Calculated properties

| Crystal | Space group | Case | Method | Remark | Result |
|---|---|---|---|---|---|
| AlRu7 | P2/m, no. 10 | in the AlCu7 lattice | r²SCAN | - | mean nearest-neighbor separation 2.537 angstrom; ⟨d⟩ from the Ru site to its 12 NNs 2.558 angstrom |
| La2NiCuGe2 | P-6m2, no. 187 | - | MACE-MPA-0 (machine-learned potential) | - | lowest Γ-point phonon frequency excluding acoustic modes (imaginary reported as negative) 65.68 1/cm |
| Sc2Bi2Sb2Te9 | Cm, no. 8 | under 2 GPa | HSE06+D3(BJ) | - | calculated energy gap 0.83 eV |
| InGaSeTe | P-6m2, no. 187 | - | r2SCAN+D3(BJ) | - | directionally averaged hole effective mass (harmonic mean) 0.356 mₑ |
| La2Pt2In | P4/mbm | - | r²SCAN | - | B0 88 GPa |
| Sc3CoPt2 | P4/mmm, no. 123 | under biaxial strain of +1.5% in the (001) plane, other dimensions fixed | PBEsol | doubtful | spin polarization near the Fermi level -4.59 %; largest single-site spin moment (m_max) 0.656 μB |
| C6H14N2Te10 | P-1, no. 2 | -2.4% axial strain along [100] at fixed cross-section | rVV10 | - | calculated minimum direct band gap 0.873 eV |
| Pt3Cu4 | R3m, no. 160 | - | EAM (force field) | - | volume 13.0 Å³/atom |